Computed values

[r2SCAN+U] Lu₂V₂O₇ [P1, No. 1]: average Lu Bader charge = 2.24 e, average V Bader charge = 2.14 e, average O Bader charge = -1.25 e
[r2SCAN meta-GGA] Y₂Al₂Sn [P4/mbm, No. 127]: electric field gradient (EFG) Vzz at yttrium nuclei = -7.99 ×10²¹ V/m², (Vxx − Vyy)/Vzz at the Y site = 0.61, electric field gradient (EFG) Vzz at aluminum nuclei = 2.40 ×10²¹ V/m², (Vxx − Vyy)/Vzz at the Al site = 0.88, magnitude of the Al quadrupole coupling constant = 8.51 MHz, highest-frequency Al NQR line = 2.29 MHz
[r2SCAN meta-GGA] YbAuIn [P6̄2m, No. 189]: number of electrons in occupied 5d states per Yb atom = 1.9, normalized first moment of the occupied Yb 5d projected density of states about EF = -3.34 eV, number of electrons in occupied 4f states per Yb atom = 13.7, normalized first moment of the occupied Yb 4f projected density of states about EF = -0.32 eV, number of electrons in occupied 5d states per Au atom = 9.5, normalized first moment of the occupied Au 5d projected density of states about EF = -5.13 eV
[r2SCAN meta-GGA] Ba₂ZnGa₇ [P4̄m2, No. 115]: Fermi-level DOS projected onto Ba 5d orbitals (per eV per Ba atom) = 0.30, Fermi-level DOS projected onto Zn 3d orbitals (per eV per Zn atom) = 0.011, Fermi-level DOS projected onto Ga 4s orbitals (per eV per Ga atom) = 0.040, Fermi-level DOS projected onto Ga 4p orbitals (per eV per Ga atom) = 0.28
[r2SCAN meta-GGA] La₂In₂Ge [Cmcm, No. 63]: calculated density = 6.70 g/cm3
[r2SCAN+rVV10] Cs₃Ca₂CuCl₉ [C2/m, No. 12]: DOS effective mass md* of the conduction band = 3.5 m_e, effective density of states for electrons at T = 300 K = 1.7e+20 cm^-3, ΔE to next CB (same spin) = 4.73 eV, separation between Ec↑ and Ec↓ = 4.62 eV, hole effective mass mh* = 8.9 m_e, DOS effective mass m*_DOS (holes) = 5.2 m_e
[r2SCAN+rVV10] SnBiAs₂ [R3̄m, No. 166]: plasma frequency ωp = 7.60 eV, Fermi velocity vF (rms) = 11.8 ×10⁵ m/s, ρλ = 10.4 ×10⁻¹⁶ Ω m², minimum plasma frequency = 7.39 eV, largest principal plasma frequency = 7.99 eV, product of resistivity and electron mean free path along the most favourable axis = 9.47 ×10⁻¹⁶ Ω m²
[r2SCAN+rVV10] In2Nb3Se4S2 [P-6m2]: interband contribution to ε2 at 3 eV = 13, interband contribution to ε2 at 5 eV = 11
[r2SCAN+U shifted to the HSE06 gap] La₃FeO₆ [Cmc2₁, No. 36]: long-wavelength refractive index = 1.99, high-frequency relative permittivity = 3.98, refractive index at a wavelength of 589 nm = 2.04, optical anisotropy Δn in the long-wavelength limit = 0.025, optical birefringence at 589 nm = 0.029, Vd = 32
[r2SCAN+U+rVV10] TlCuMnCl5 [C2/c]: average volume per atom = 24.9 Å3/atom
[r2SCAN+rVV10] Ca₆NiSb₂ [P6̄2m, No. 189]: bulk-to-shear modulus ratio = 1.58, longitudinal sound velocity vL = 4.58 km/s, transverse speed of sound = 2.68 km/s, average sound speed v_avg = 2.97 km/s, θD = 287 K, κL,min = 0.58 W/m·K
[r2SCAN+rVV10] KNaCuBr3 [P21/m]: magnitude of the Na quadrupole coupling constant = 0.415 MHz, highest-frequency Na NQR line = 0.211 MHz, electric field gradient (EFG) Vzz at copper nuclei = -1.96 ×10²¹ V/m², (Vxx − Vyy)/Vzz at the Cu site = 0.36, magnitude of the Cu quadrupole coupling constant = 10.4 MHz, highest-frequency Cu NQR line = 5.32 MHz
[r2SCAN meta-GGA] Ni₂RuIr [I4̄m2, No. 119]: ρλ product along the least favorable axis = 14.7 ×10⁻¹⁶ Ω m²
[r2SCAN+rVV10] CsTcHBr₆ [P1̄, No. 2]: antiferromagnetic ordering temperature = 28 K, MFA critical temperature Tc = 39 K, ΘCW = -43 K, spin wave (SW) bandwidth WSW = 7.1 meV, speed of the fastest magnons = 4.5 km/s, lowest magnon velocity = 3.1 km/s
[r2SCAN meta-GGA] BaTiIrO₆ [P312, No. 149]: ΔE to next VB (same spin) = 0.05 eV
[r2SCAN meta-GGA] BaAl11 [I41/amd]: shear modulus of elasticity = 30.7 GPa, elastic modulus (E) = 80.3 GPa, Poisson's ratio = 0.31, calculated density = 3.18 g/cm3, B = 70.1 GPa, Ranganathan–Ostoja-Starzewski anisotropy index = 0.08